DFT results

C11H13N5 (No. 15); r²SCAN+rVV10; mean electron effective mass 1.80 m_e
Y2ScZn3 (P4/mmm); DFT-r2SCAN; mean Bader basin volume (Y) 17.4 Å³; mean Bader basin volume (Sc) 12.7 Å³; mean Bader basin volume (Zn) 26.6 Å³
InBiEu2O7 (No. 74); r²SCAN shifted to the HSE06 gap; refractive index at long wavelengths 2.14; electronic permittivity 4.60; refractive index at 589 nm 2.28; birefringence at long wavelengths 0.068; birefringence at 589 nm 0.079; onset of direct absorption at 1 per μm 2.40 eV
Co2Ac3NaO9 (No. 150); r²SCAN+U shifted to the HSE06 gap; computed onset above band gap 0.29 eV; onset of direct absorption at 10 per μm 2.83 eV; direct absorption at 589 nm 0.00 per μm; efficiency of an ideal solar cell 0.5 μm thick by direct absorption 9.1 %
Ir2Lu5 (No. 15); DFT-r2SCAN; permittivity at 633 nm (ε1) 1.3; permittivity at 633 nm (ε2) 15
ReDy2O5 (No. 87); DFT-r2SCAN; hole mass (in the ab plane) 11 m_e; hole mass (along c) 1.4 m_e
AlCdAgF6 (No. 163); DFT-r2SCAN; energy above hull 51 meV/atom; cohesive energy 4.19 eV/atom; density 4.82 g/cm³
WRb2Br6 (No. 12); DFT-HSE06; computed least direct gap 1.33 eV